Calculated properties

According to r²SCAN-D4//ωB97X-D3(BJ), the gas-phase dissociative ionization e⁻ + 2-C5F8 → CF3CCCF2CF2⁺ + F + 2 e⁻ (parent molecule: octafluoro-2-pentyne) has a thermochemical threshold energy at 0 K of 14.09 eV.

At the B2GP-PLYP-D3(BJ)//ωB97X-D3(BJ) level, the gas-phase dissociative ionization e⁻ + RhCp(CO) → RhCp + CO⁺ + 2 e⁻ (remark: not checked against measurements; a ground state's spin is unsure) shows a thermochemical threshold energy at 0 K of 16.31 eV.

According to ωB97M-V//ωB97X-D3(BJ), the gas-phase dissociative ionization e⁻ + MoO2(NEt2) → MoO(NEt2) + O⁺ + 2 e⁻ (remark: not checked against measurements) has a thermochemical threshold energy at 0 K of 20.27 eV.

At the r²SCAN-D4//ωB97X-D3(BJ) level, AsBr⁺ formation from gas-phase AsClBr (e⁻ + AsClBr → AsBr⁺ + Cl + 2e⁻) (remark: not checked against measurements) shows a thermochemical threshold energy at 0 K of 12.03 eV.